| Compound | Case | Functional | Remark | Intrinsic coercive field from the maximum slope of the switching path, forward [MV/cm] | Backward-switching intrinsic Ec, from the steepest gradient of the energy–polarization path [MV/cm] |
|---|---|---|---|---|---|
| Pca2₁ ZrO2 with Lu on 12.5% and Nb on 12.5% of the cation sites | zero stress, single Zr24Lu4Nb4O64 SQS cell, homogeneous polarization switching with polar and spacer layers interchanged | r2SCAN+rVV10 | this method missed its lab check; another path to the same state is lower; real films switch at far lower fields | 12.4 | 13.6 |
| Al/F co-substituted polar orthorhombic HfO2, Al at 6.25% of the cation sublattice and F at 3.12% of the anion sublattice | σ = 0, Hf30Al2O62F2 SQS (one configuration), homogeneous P reversal through Pbcm, O anions traversing the metal planes | PBEsol | the same calculation in r2SCAN+rVV10 missed its lab check; real films switch at far lower fields | 15.9 | 14.0 |
| orthorhombic Pca2_1 HfO2 doped with Sn on 3.12% of the cation sites, with uncompensated vacancies on 1.56% of the O sites | zero stress, single Hf31SnO63 SQS cell, homogeneous polarization switching with polar and spacer layers interchanged | r²SCAN | the same calculation in r2SCAN+rVV10 missed its lab check; another path to the same state is lower; real films switch at far lower fields | 15.6 | 16.5 |
| polar orthorhombic (Pca21) ZrO2 with La on 3.12% of the cation sites and Ta on 3.12% of the cation sites | stress-free, one quasi-random Zr30LaTaO64 cell, uniform polarization reversal with the polar and spacer layers swapping roles | r²SCAN | the same calculation in r2SCAN+rVV10 missed its lab check; the saddle didn't fully converge; another path to the same state is lower; real films switch at far lower fields | 10.8 | 11.1 |
| Pca2₁ Hf0.5Zr0.5O2 with Al on 3.12% and Ta on 3.12% of the cation sites | zero external stress, single Hf15Zr15AlTaO64 SQS cell, concerted ferroelectric switching via tetragonal geometry | r²SCAN | the same calculation in r2SCAN+rVV10 missed its lab check; real films switch at far lower fields | 11.3 | 11.5 |
| polar Pca2₁ Hf0.5Zr0.5O2 containing Cd on 3.12% of cation sites together with compensating O-site vacancies on 1.56% of O sites | σ = 0, Zr16Hf15CdO63 SQS (one configuration), homogeneous P reversal through Pbcm, O anions traversing the metal planes | PBEsol | the same calculation in r2SCAN+rVV10 missed its lab check; real films switch at far lower fields | 16.7 | 16.7 |
| polar orthorhombic (Pca21) Hf0.5Zr0.5O2 with Sb on 12.5% of the cation sites and compensating vacancies on 3.12% of the O sites | stress-free, one quasi-random Hf14Zr14Sb4O62 cell, uniform polarization reversal through the tetragonal structure | PBEsol | the same calculation in r2SCAN+rVV10 missed its lab check; real films switch at far lower fields | 15.0 | 8.6 |
| polar Pca2₁ Hf0.5Zr0.5O2 containing Ca on 9.38% of cation sites together with compensating O-site vacancies on 4.69% of O sites | σ = 0, Zr15Hf14Ca3O61 SQS (one configuration), homogeneous P reversal through Pbcm, O anions traversing the metal planes | r²SCAN | the same calculation in r2SCAN+rVV10 missed its lab check; a more distorted form of the stress-free polar phase is lower; real films switch at far lower fields | 23.8 | 19.2 |
| polar Pca2₁ HfO2 containing La on 6.25% of cation sites together with compensating O-site vacancies on 1.56% of O sites | σ = 0, Hf30La2O63 SQS (one configuration), homogeneous P reversal through Pbcm, O anions traversing the metal planes | r2SCAN+rVV10 | this method missed its lab check; real films switch at far lower fields | 18.0 | 17.4 |
| wurtzite Al0.75Sc0.25N with Y on 16.7% of the cation sites | (0001) film at +3% biaxial strain, one quasi-random Al28Sc12Y8N48 cell, uniform polarization reversal through the layered hexagonal structure | r2SCAN+rVV10 | this method missed its lab check; real films switch at far lower fields | 12.1 | 12.6 |
| wurtzite AlN containing 33.3 at.% gadolinium relative to total cations | (0001)-oriented film at 0% epitaxial strain, biaxial, one Al32Gd16N48 special quasirandom structure, uniform switching through the hexagonal layered (h-BN-type) phase | r²SCAN | the same calculation in r2SCAN+rVV10 missed its lab check; real films switch at far lower fields | 33.7 | 34.2 |
| wurtzite Al0.67Sc0.33N containing 50 at.% gallium relative to total cations | no applied stress, one quasirandom Ga24Sc16Al8N48 supercell, single-domain homogeneous reversal by way of the h-BN-type structure | r²SCAN | the same calculation in r2SCAN+rVV10 missed its lab check; real films switch at far lower fields | 19.9 | 19.9 |
| Mg-Ti co-doped wurtzite AlN with 16.7% Mg and 16.7% Ti on the cation sites | no applied stress, one quasirandom Al32Mg8Ti8N48 supercell, single-domain homogeneous reversal by way of the h-BN-type structure | r2SCAN+rVV10 | this method missed its lab check; real films switch at far lower fields | 15.3 | 14.9 |
| Pca2₁ Hf0.5Zr0.5O2 with an uncompensated oxygen-vacancy concentration of 1.56% of the O sublattice | film orientation (001), biaxial strain -2%, one Hf16Zr16O63 SQS, switching path: uniform, polar ↔ spacer layer swap | r²SCAN | the same calculation in r2SCAN+rVV10 missed its lab check; real films switch at far lower fields | 14.8 | 12.9 |
| Ce-doped o-HfO2 (Pca2₁) at 6.25% of the cation sites, with the dopants layered in successive adjacent cation planes perpendicular to b | uniform switching with interconversion of polar and spacer layers, Hf30Ce2O64 supercell, no external stress | PBEsol | the same calculation in r2SCAN+rVV10 missed its lab check; another path to the same state is lower; real films switch at far lower fields | 16.4 | 16.4 |
| polar o-phase of ZrO2 (Pca2₁) | (111) thin film, +1% biaxial misfit strain, collective polarization reversal with O²⁻ moving across the cation layers, via space group Pbcm | PBEsol | the same calculation in r2SCAN+rVV10 missed its lab check; real films switch at far lower fields | 14.8 | 14.8 |